{"formula": "Pt3PdGe2Si2", "sg": "Pm", "case": "P = 2 GPa", "xc": "PBEsol", "N(E) within ~0.2 eV of EF [states/eV per atom]": 0.261}
{"formula": "PtCu5", "sg": "C2/m", "xc": "WC", "N(E) within ~0.2 eV of EF [states/eV per atom]": 0.312}